CsSbCl6 [R-3], -1.2% biaxial strain in the (0001) plane by RS-DDH → calculated band gap Eg 4.76 eV
orthorhombic Mg2ZnCdPt2O8 [Imm2, #44] by DFT-r2SCAN → min. optical phonon freq. at Γ (imag. as negative) 113.8 1/cm, average high-frequency dielectric constant 4.936, orientationally averaged refractive index in the long-wavelength limit 2.222